Calculated properties

With rev-vdW-DF2, we obtain for the reaction Rh(MeCp)(chd)(g) + 63/2 H2O2(g) → Rh(s) + 12 CO2(g) + 39 H2O(g) (chd: 1,3-cyclohexadiene) (remark: this method missed its lab check, putting depositions too far uphill) an electronic reaction energy of -97.65 eV, a reaction free energy with each gas at 1 bar (200 °C) of -110.26 eV, a reaction free energy with each gas at 1 bar (300 °C) of -112.76 eV and a reaction free energy with each gas at 1 bar (400 °C) of -115.18 eV.
With r2SCAN+rVV10//rev-vdW-DF2, we obtain for the reaction MoCp2Cl2(g) + CH3OH(g) → Mo(s) + 2 CpH(g) + CO(g) + 2 HCl(g) (remark: this method missed its lab check, putting depositions too far uphill) an electronic reaction energy of 3.16 eV, a reaction free energy with each gas at 1 bar (200 °C) of 0.55 eV, a reaction free energy with each gas at 1 bar (300 °C) of 0.09 eV and a reaction free energy with each gas at 1 bar (400 °C) of -0.36 eV.